Simulation summary

isolated slab with 8 metal-atom layers built from bulk P42/nmc ZrO₂ in the (001) orientation, bare slab, lateral cell dimensions optimized, areas based on the original cut, indices in the 3.6 × 3.6 × 5.2 Å basis
functional: r²SCAN+rVV10
remark: not checked against measurements
energy of the crystal that it was cut from relative to the bulk monoclinic (P21/c) phase: 60.9 meV per cation

isolated slab with 8 metal-atom layers built from bulk P42/nmc HfO₂ in the (100) orientation, indices for (a, b, c) = (3.6, 3.6, 5.2) Å, 5 H₂O(ads) per 37 Å² on each side
functional: PBEsol on r²SCAN+rVV10 geometries
remark: not checked against measurements
energy of the crystal that it was cut from relative to the bulk monoclinic (P21/c) phase: 134.8 meV per cation

isolated slab with 8 metal-atom layers built from bulk ferroelectric Pca21 Hf₀.₅Zr₀.₅O₂ in the (011) orientation, polar axis: c, ordering: alternate Hf and Zr planes, adsorbates per 37 Å²: 2 OH⁻ on positive face, 2 H⁺ on negative face
functional: HSE06 on r²SCAN+rVV10 geometries
remark: not checked against measurements
energy of the crystal that it was cut from relative to the bulk monoclinic (P21/c) phase: 66.5 meV per cation